HISS gives ZrCuSn (P-6m2) (remark: doubtful: it includes the strain energy of another functional's geometry) an energy relative to the P63mc structure of 54.67 meV/atom.
WC predicts that PdBaO3 (P63/mmc, hexagonal) (remark: doubtful: it includes the strain energy of another functional's geometry) has an energy relative to the P63mc structure of 15.24 meV/atom.